Simulation summary

Ta3NbC2N2 (P-6m2), neutral C vacancy, 32-atom cell; r2SCAN+SOC; density of electronic states g(E) within roughly 0.4 eV on either side of the Fermi level: 0.433 states/eV per atom
NiCo4 (I4/mmm); GGA-PBEsol; magnetic moment: 1.41 μB/atom
Si5C (Cmc21), neutral F interstitial, 60-atom cell; GFN1-xTB (tight binding); density of electronic states g(E) within roughly 0.4 eV on either side of the Fermi level: 0.152 states/eV per atom
La2Ir3NiP4 (lanthanum iridium nickel phosphide) (P-4m2); r2SCAN-L; density of electronic states g(E) within roughly 0.4 eV on either side of the Fermi level: 0.559 states/eV per atom